the reaction CH3C(C)CHC(C)C* → CH3C(C)CHCC* + C* on Ru(0001) | rev-vdW-DF2 | TS bond distance of the cleaving C–C bond: 2.30 angstrom | magnitude of the TS imaginary frequency with the slab atoms held fixed: 222 cm^-1 | q_Bader(ads) at the TS: -1.52 e | zero-point energy correction to the forward activation energy: -0.08 eV
cyclo[CCCH2CH2CH(O)CCHCH2](ads) → CCHCH2CCCH2CH2CHO(ads) on Ir(211) | rev-vdW-DF2 | TS bond distance of the cleaving C–C bond: 2.10 angstrom | magnitude of the TS imaginary frequency with the slab atoms held fixed: 485 cm^-1 | q_Bader(ads) at the TS: -0.87 e | zero-point energy correction to the forward activation energy: -0.08 eV
CF3CO* → CF3* + CO* on Rh(111) with 4.0 CO/nm² preadsorbed, 1.01 nm² cell | rev-vdW-DF2 | TS bond distance of the cleaving C–C bond: 2.02 angstrom | magnitude of the TS imaginary frequency with the slab atoms held fixed: 365 cm^-1 | q_Bader(ads) at the TS: -0.44 e | zero-point energy correction to the forward activation energy: -0.06 eV
elementary step CH3C(CH)CH* + * → CH3CCH* + CH* on Mo(110) | rev-vdW-DF2 | TS bond distance of the cleaving C–C bond: 1.88 angstrom | magnitude of the TS imaginary frequency with the slab atoms held fixed: 359 cm^-1 | q_Bader(ads) at the TS: -1.69 e | zero-point energy correction to the forward activation energy: -0.05 eV
reaction chain-C6* → 2 CCC* on Si-terminated IrSi(011) (axes b < a < c), chain-C6: a chain of bare carbon atoms | rev-vdW-DF2 | TS bond distance of the cleaving C–C bond: 2.21 angstrom | magnitude of the TS imaginary frequency with the slab atoms held fixed: 378 cm^-1 | q_Bader(ads) at the TS: -3.35 e | zero-point energy correction to the forward activation energy: -0.10 eV
elementary step CH2C(O)N* + * → CH2* + NCO* on Cu(111) | rev-vdW-DF2 | TS bond distance of the cleaving C–C bond: 2.06 angstrom | magnitude of the TS imaginary frequency with the slab atoms held fixed: 471 cm^-1 | q_Bader(ads) at the TS: -1.12 e | zero-point energy correction to the forward activation energy: -0.11 eV